Q: What does DFT (r2SCAN) give for Ca2 O4 Pt1 [Imma]?
A: The mean Bader basin volume (Ca) is 12.9 Å³, the mean Bader basin volume (Pt) is 13.5 Å³ and the mean Bader basin volume (O) is 14.8 Å³.

Task: estimate the r²SCAN+rVV10 result for As5 La4 Mn2 [P-3m1].
Answer: mean Bader basin volume (La) 22.9 Å³, mean Bader basin volume (Mn) 15.2 Å³ and mean Bader basin volume (As) 32.9 Å³

Q: What does DFT (r2SCAN) give for LiTa2SbO8 [Cmmm]?
A: The mean Bader basin volume (Li) is 3.1 Å³, the mean Bader basin volume (Ta) is 9.1 Å³, the mean Bader basin volume (Sb) is 8.7 Å³ and the mean Bader basin volume (O) is 13.2 Å³.

Q: What does DFT (r2SCAN) give for Ce2 N5 Ti1 Zr1 [Cmc2_1]?
A: The mean Bader basin volume (Ce) is 16.5 Å³, the mean Bader basin volume (Zr) is 10.8 Å³, the mean Bader basin volume (Ti) is 8.0 Å³ and the mean Bader basin volume (N) is 13.5 Å³.

Q: What does r²SCAN+rVV10 give for F1 I1 Rb2 [P4/nmm]?
A: The mean Bader basin volume (Rb) is 28.3 Å³, the mean Bader basin volume (I) is 61.5 Å³ and the mean Bader basin volume (F) is 17.8 Å³.

Q: What does DFT (r2SCAN) give for Nb3 Pd1 S6 [P6_322]?
A: The mean Bader basin volume (Pd) is 15.5 Å³, the mean Bader basin volume (Nb) is 13.0 Å³ and the mean Bader basin volume (S) is 21.2 Å³.

Task: estimate the r²SCAN+rVV10 result for Ag1 Fr2 I6 Tl1 [Fm-3m].
Answer: mean Bader basin volume (Fr) 46.1 Å³, mean Bader basin volume (Tl) 23.2 Å³, mean Bader basin volume (Ag) 19.1 Å³ and mean Bader basin volume (I) 47.8 Å³

Task: estimate the r²SCAN+rVV10 result for C10H13BrN2O4 [P2_1].
Answer: mean Bader basin volume (C) 9.3 Å³, mean Bader basin volume (H) 5.5 Å³, mean Bader basin volume (O) 16.7 Å³, mean Bader basin volume (N) 9.8 Å³ and mean Bader basin volume (Br) 40.4 Å³

Q: What does r²SCAN+rVV10 give for C14H10Cu2N6O [Pc]?
A: The mean Bader basin volume (Cu) is 13.2 Å³, the mean Bader basin volume (C) is 11.0 Å³, the mean Bader basin volume (O) is 16.0 Å³, the mean Bader basin volume (N) is 16.1 Å³ and the mean Bader basin volume (H) is 6.2 Å³.

Task: estimate the DFT (r2SCAN) result for B1 Na3 S3 [C2/c].
Answer: mean Bader basin volume (Na) 9.6 Å³, mean Bader basin volume (B) 4.5 Å³ and mean Bader basin volume (S) 36.7 Å³

Q: What does r²SCAN+rVV10 give for GeNF [Cmc21]?
A: The mean Bader basin volume (Ge) is 8.3 Å³, the mean Bader basin volume (N) is 15.0 Å³ and the mean Bader basin volume (F) is 14.6 Å³.

Task: estimate the r²SCAN+rVV10 result for Ag2 Ba1 Br9 Cs3 [P-3m1].
Answer: mean Bader basin volume (Cs) 41.1 Å³, mean Bader basin volume (Ag) 17.1 Å³, mean Bader basin volume (Ba) 26.4 Å³ and mean Bader basin volume (Br) 38.9 Å³